Simulation summary

SrHfPb2O6 in F-43m by HSE06 -> calculated band-gap energy 4.19 eV
rhombohedral GeSi<sub>8</sub>C in R3m by PET-OMat-S (machine-learned potential) -> incompressibility 90 GPa
rhombohedral MnGeTe<sub>3</sub> in R-3, spins ferromagnetic by HSE06 -> max. atomic spin moment m<sub>s</sub> 4.199 Bohr magnetons
tetragonal CsLaPb<sub>2</sub>O<sub>6</sub> in P4/mmm by r²SCAN -> density of states within about 0.2 eV of the Fermi energy 0.228 states/eV per atom
hexagonal ZrTaAl in P6<sub>3</sub>/mmc by mBEEF -> density of states within about 0.2 eV of the Fermi energy 0.397 states/eV per atom
trigonal AlPSnS in P3m1 by LDA -> volume 23.1 Å3/atom
orthorhombic Ta<sub>5</sub>Al in Cmmm, +0.75% uniaxial strain along [010] by LDA -> density of states within about 0.2 eV of the Fermi energy 0.958 states/eV per atom
cubic Hf<sub>3</sub>GaC in Pm-3m by PBEsol -> lowest Γ-point phonon frequency excluding acoustic modes (imaginary reported as negative) 112.7 1/cm
cubic PuIn<sub>3</sub> in Pm-3m by r²SCAN -> enthalpy of formation -0.42 eV atom⁻¹
hexagonal MnNi<sub>6</sub>Ga in P-6m2 by r2SCAN+rVV10 -> magnetization M 0.84 Bohr magnetons per atom
TaMo2BC in Pmc21 by LDA -> density of states within about 0.2 eV of the Fermi energy 0.527 states/eV per atom
beta-Cr<sub>2</sub>N in P-31m, -1.6% uniaxial strain along [0001] by r²SCAN -> strain averaged over the two transverse directions 0.619 %
orthorhombic Sn<sub>3</sub>S in Pmm2, +2% biaxial strain in the (001) plane by r²SCAN -> volume 27.8 Å3/atom
K2Cd2STeSe in Cm, No. 8, -1.5% isotropic strain within the (001) plane by PBEsol -> calculated band-gap energy 1.26 eV
RuAg2Cu3 in P3m1 by vdW-DF-C09 -> density of states within about 0.2 eV of the Fermi energy 0.641 states/eV per atom, spin polarization near the Fermi level 0.62 %
triclinic C<sub>10</sub>H<sub>7</sub>N<sub>3</sub> in P-1, +2.4% biaxial strain in the (010) plane, other dimensions held by r2SCAN+D3(BJ) (remark: doubtful) -> effective mass of electrons 7.75 m_e
orthorhombic Pt<sub>2</sub>Co<sub>5</sub>Cu in Cmmm by HSE06 -> calculated band-gap energy 0.00 eV
tetragonal Co<sub>4</sub>RuSi<sub>5</sub> in P4/m by SOGGA (remark: doubtful: it includes the strain energy of another functional's geometry) -> enthalpy of formation -0.64 eV atom⁻¹
tetragonal Y<sub>4</sub>FeZn<sub>3</sub> in P4/mmm by LDA -> magnetization M 0.09 Bohr magnetons per atom
In4AlP3Sb2 in Imm2 by PET-MAD-S 1.6 (machine-learned potential) -> volume 28.0 Å3/atom
rhombohedral Ca<sub>2</sub>Ni<sub>3</sub>As in R-3m, +2.4% shear strain between [0001] and [11-20] by r²SCAN -> ⟨d<sub>NN</sub>⟩ 2.666 Å, shortest As–neighbor distance in the first coordination shell 2.506 Å, longest As bond length in the first coordination shell 2.556 Å
cubic Ni<sub>2</sub>SiSe<sub>4</sub> in Fd-3m by MVS -> calculated band-gap energy 0.00 eV
Hf2CoIn in P4/mmm, spins alternating (100) planes by HSE06 -> magnetization M 0.00 Bohr magnetons per atom
rhombohedral Ba<sub>2</sub>PtCu in R3m, -1.5% biaxial strain in the (0001) plane by r²SCAN -> density of states within about 0.2 eV of the Fermi energy 0.882 states/eV per atom, Fermi-surface average of v<sub>F</sub> 3.231 10⁵ m/s, strain energy 4.235 meV per atom, average in-plane stress (tensile positive) -1.206 GPa
MnGaSn in I4/mmm, spins ferromagnetic by r²SCAN (remark: doubtful) -> enthalpy of formation -0.09 eV atom⁻¹
hexagonal CsCoCl<sub>3</sub> in P6<sub>3</sub>/mmc, +1.5% biaxial strain in the (0001) plane by PBEsol (remark: doubtful) -> strain energy 1.101 meV per atom
orthorhombic Co<sub>2</sub>Pd<sub>2</sub>Cu<sub>3</sub> in Imm2, -1% uniaxial strain along [100] by HSE06 -> density of states within about 0.2 eV of the Fermi energy 0.283 states/eV per atom, spin polarization near the Fermi level -27.66 %, max. atomic spin moment m<sub>s</sub> 2.409 Bohr magnetons
tetragonal Ce<sub>2</sub>HfN<sub>2</sub>S<sub>2</sub> in I4/mmm by PBEsol -> volume 17.5 Å3/atom
tetragonal AuAlTeSe in P4mm, at 8 GPa by rVV10 -> density of states within about 0.2 eV of the Fermi energy 0.230 states/eV per atom
CdGa2GeAs4 in I-42m by PET-OMat-S+D3(BJ) (machine-learned potential) -> lowest Γ-point phonon frequency excluding acoustic modes (imaginary reported as negative) 43.03 1/cm
wurtzite InSb by HSE06 (remark: doubtful: it includes the strain energy of another functional's geometry) -> enthalpy of formation -0.22 eV atom⁻¹; vs lab value: InSb (F-43m): formation enthalpy -30.5 kJ/mol, or -0.158 eV/atom (298.15 K)
monoclinic C<sub>4</sub>H<sub>8</sub>N<sub>2</sub>O<sub>4</sub> in C2/m, +2.4% shear strain between [100] and [010] by rVV10 -> calculated band-gap energy 2.69 eV